Simulation summary

Crystal & Symmetry & Method & Formation energy [eV per atom] \\
\hline
monoclinic La3ONSe2 & No. 12 & DFT-HSE06 & -2.47 \\
tetragonal Rb2CdIn4As & No. 129 & DFT-PBEsol & -0.20 \\
monoclinic CaPbHgO4 & No. 10 & DFT-r2SCAN & -1.48 \\
ScHCl & R-3m & DFT-r2SCAN & -1.56 \\
hexagonal In3TaSe2 & No. 187 & DFT-PBEsol & -0.43 \\
tetragonal NaGaSi & No. 129 & DFT-r2SCAN & -0.07 \\
hexagonal La2CI & No. 194 & DFT-PBEsol & -0.74 \\
orthorhombic KLiZnO2 & No. 62 & DFT-r2SCAN & -1.66 \\